{"formula": "NiAsP3", "sg": "P-1, No. 2", "xc": "PBE", "total magnetic moment per atom [μB per atom]": 0.00}
{"formula": "AgCrHfS4", "sg": "P2/m", "case": "-0.8% uniaxial strain along [100]", "xc": "HSE03", "total magnetic moment per atom [μB per atom]": 0.43}
{"formula": "CoAgCu", "sg": "P3m1, No. 156", "case": "(0001) in-plane biaxial strain of -3%", "xc": "PBE", "total magnetic moment per atom [μB per atom]": 0.00}
{"formula": "VO2", "sg": "P4_2/mnm, No. 136", "case": "lattice parameters set to NbO2 values", "xc": "PBE", "total magnetic moment per atom [μB per atom]": 0.33}
{"formula": "MgMnPtO4", "sg": "Imma, No. 74", "xc": "r2SCAN", "total magnetic moment per atom [μB per atom]": 0.00}
{"formula": "SnReSe4", "sg": "P3m1, No. 156", "xc": "PBE", "total magnetic moment per atom [μB per atom]": 0.15}
{"formula": "NaMnAs", "sg": "P4/nmm", "case": "+6.75% shear strain between [110] and [001]", "xc": "LDA+U", "total magnetic moment per atom [μB per atom]": 0.00}
{"formula": "Ag3Co3Sn2", "sg": "R3m, No. 160", "case": "FM", "xc": "PBE", "total magnetic moment per atom [μB per atom]": 0.34}
{"formula": "PtNi3", "sg": "Cmmm, No. 65", "xc": "PBE", "total magnetic moment per atom [μB per atom]": 0.55, "experiment": "Ni0.75Pt0.25 (alloy): saturation moment per atom 0.44 μB"}
{"formula": "Na5Mn4FeO10", "sg": "R-3m, No. 166", "xc": "PBE+U", "total magnetic moment per atom [μB per atom]": 1.05}
{"formula": "Pb2FeTaO6", "sg": "P4/mmm, No. 123", "case": "(001) in-plane biaxial strain of +1.6%", "xc": "LDA", "remark": "not the ground state", "total magnetic moment per atom [μB per atom]": 0.34}
{"formula": "YVAs2", "sg": "P4/mmm, No. 123", "case": "(001) in-plane biaxial strain of +3%", "xc": "PBEsol", "total magnetic moment per atom [μB per atom]": 0.00}